{"compound": "Pb4CGe3", "space_group": "Amm2, No. 38", "method": "PBEsol", "density of states within about 0.2 eV of the Fermi level [states/eV per atom]": 0.269}
{"compound": "GaVCGe", "space_group": "P3m1, No. 156", "method": "vdW-DF-cx", "density of states within about 0.2 eV of the Fermi level [states/eV per atom]": 0.639, "mean Fermi velocity [10⁵ m/s]": 2.809, "spin polarisation near the Fermi level [%]": 32.72, "largest spin moment on one atom [μB]": 0.468}